First-principles data

crystal, space group, method, result
HfNpSrO6, P-31c, r²SCAN+U, EFG tensor eigenvalue V_zz for Sr -0.51 ×10²¹ V/m²; Sr-site field-gradient asymmetry parameter 0.00; absolute value of eQV_zz/h at the strontium nucleus 3.73 MHz; maximum strontium nuclear quadrupole resonance (NQR) frequency 0.621 MHz; EFG tensor eigenvalue V_zz for Hf 13.6 ×10²¹ V/m²; Hf-site field-gradient asymmetry parameter 0.00
Sc4RuInGa2, R-3m, r2SCAN meta-GGA, EFG tensor eigenvalue V_zz for Ru 5.85 ×10²¹ V/m²; Ru-site field-gradient asymmetry parameter 0.00; absolute value of eQV_zz/h at the ruthenium nucleus 65.1 MHz; maximum ruthenium nuclear quadrupole resonance (NQR) frequency 19.5 MHz; EFG tensor eigenvalue V_zz for In -4.69 ×10²¹ V/m²; In-site field-gradient asymmetry parameter 0.00
PuSrTlBr6, P-31c, r²SCAN+U, EFG tensor eigenvalue V_zz for Tl 1.16 ×10²¹ V/m²; Tl-site field-gradient asymmetry parameter 0.53; EFG tensor eigenvalue V_zz for Sr 1.55 ×10²¹ V/m²; Sr-site field-gradient asymmetry parameter 0.10; absolute value of eQV_zz/h at the strontium nucleus 11.4 MHz; maximum strontium nuclear quadrupole resonance (NQR) frequency 1.90 MHz
CrTiC2, P6_3/mmc, r2SCAN meta-GGA, EFG tensor eigenvalue V_zz for Ti 0.84 ×10²¹ V/m²; Ti-site field-gradient asymmetry parameter 0.10; absolute value of eQV_zz/h at the titanium nucleus 5.03 MHz; maximum titanium nuclear quadrupole resonance (NQR) frequency 1.08 MHz; EFG tensor eigenvalue V_zz for Cr -3.13 ×10²¹ V/m²; Cr-site field-gradient asymmetry parameter 0.26